First-principles data

Formula  Case  Functional  Remark  IR intensity per cell from the dynamic dipole normal to the surface [km/mol]
p(2×2)-O on Ru(0001) at a quarter monolayer in hcp hollows  band of the rock of CH3 bonded to Ru (2 modes per cell) at the reacting site after the step Pt(MeCp)Me3 → Pt(MeCp)Me2* + Me*, supercell cross-section 1.0 nm²  r2SCAN+rVV10  not checked against measurements; the product may have lower forms  0.0
hydroxyl-covered (0001) face of alpha-Al₂O₃ with 15.3 bridged OH groups/nm²  band of the bend of CH bonded to two C and Ru (mixed with the C-C stretch of CH bonded to two C and Ru; the highest in wavenumber of 5 such; 2 modes per cell) at the reacting site after the step O-H* + RuCp2 → O-Ru(C5H5)* + CpH, supercell cross-section 1.4 nm²  rev-vdW-DF2  not checked against measurements; the product may have lower forms  0.1